First-principles data

Q: What does HSE06+D3(BJ) give for ZrTiTe6 in P-1 (remark: doubtful: it includes the strain energy of another functional's geometry)?
A: The formation energy per atom is -0.71 eV atom⁻¹.

Task: estimate the N12 result for ordered Ta0.25Nb0.75Pt3 in Fmm2, orthorhombic (remark: doubtful: it includes the strain energy of another functional's geometry).
Answer: formation energy per atom -0.67 eV atom⁻¹

Q: What does DFT (PBEsol) give for TaNbAu2 in Cmm2?
A: The formation energy per atom is -0.13 eV atom⁻¹.

Task: estimate the PET-OMat-S (machine-learned potential) result for Ga5Al2N7 in Imm2.
Answer: formation energy per atom -0.78 eV atom⁻¹

Q: What does r2SCAN+SOC give for B11 TiAu?
A: The formation energy per atom is -0.51 eV atom⁻¹.

Q: What does N12 give for Pt7AlGe2 in I4/mmm, tetragonal (remark: doubtful: it includes the strain energy of another functional's geometry)?
A: The formation energy per atom is -0.52 eV atom⁻¹.

Task: estimate the HSE06 hybrid DFT result for ScTi4Rh5 in P4/mmm, tetragonal (remark: doubtful: it includes the strain energy of another functional's geometry).
Answer: formation energy per atom -0.97 eV atom⁻¹

Task: estimate the GAM result for Nb4SiBi2 in I4/mcm, tetragonal (remark: doubtful: it includes the strain energy of another functional's geometry).
Answer: formation energy per atom -0.35 eV atom⁻¹

Task: estimate the DFT (PBEsol) result for MgCd3Ir4Rh4Al4 in P-43m, cubic.
Answer: formation energy per atom -0.46 eV atom⁻¹

Task: estimate the SevenNet-0 (machine-learned potential) result for BaRh2GaAs in I4mm.
Answer: formation energy per atom -0.77 eV atom⁻¹

Task: estimate the MACE-MPA-0 (machine-learned potential) result for Co7Cu in Imm2, orthorhombic.
Answer: formation energy per atom 0.05 eV atom⁻¹

Q: What does r2SCAN+D3(BJ) give for a two-dimensional (2D) nanosheet of Nb2WS6 in C2/m, monoclinic (1 layer)?
A: The formation energy per atom is -0.99 eV atom⁻¹.

Q: What does r2SCAN+D3(BJ) give for Ti3NbS8 in P-3m1, trigonal?
A: The formation energy per atom is -1.49 eV atom⁻¹.

Q: What does PET-MAD-S 1.6+D3(BJ) (machine-learned potential) give for CdHgAsBr in Pmma, orthorhombic?
A: The formation energy per atom is -0.51 eV atom⁻¹.

Task: estimate the MS0 result for Sn3TeO4Br2 in Amm2 (remark: doubtful: it includes the strain energy of another functional's geometry).
Answer: formation energy per atom -1.11 eV atom⁻¹

Task: estimate the DFT (PBEsol) result for HfPt2O6 in P-31m, trigonal.
Answer: formation energy per atom -1.49 eV atom⁻¹